Calculated properties

Task: estimate the ωB97X-D3(BJ) result for the product complex for the gas-phase protonolysis reaction TaF5 + HBr → TaBrF4 + HF (singlet).
Answer: separation of the hydrogen and fluorine atoms between which the reaction forms a bond 0.95 Å and Mayer bond order of the H–F bond formed in the reaction 0.88

Task: estimate the ωB97X-D3(BJ) result for the product complex of the gas-phase protolysis ReF6 + H2O2 → Re(OOH)F5 + HF (doublet).
Answer: separation of the hydrogen and fluorine atoms between which the reaction forms a bond 0.95 Å and Mayer bond order of the H–F bond formed in the reaction 0.88

Task: estimate the ωB97X-D3(BJ) result for the TS of the protolysis ReF6(g) + HCl(g) → ReClF5(g) + HF(g) (doublet path).
Answer: interatomic distance R(H-F) of the incipient bond 1.29 Å and Mayer bond order of the forming H-F bond 0.28

Task: estimate the ωB97X-D3(BJ) result for the prereaction complex for gas-phase formation of Ta(CH3O)3F2 and HF from Ta(CH3O)2F3 and CH3OH by protonolysis (singlet).
Answer: separation of the hydrogen and fluorine atoms between which the reaction forms a bond 2.22 Å and Mayer bond order of the H–F bond formed in the reaction 0.00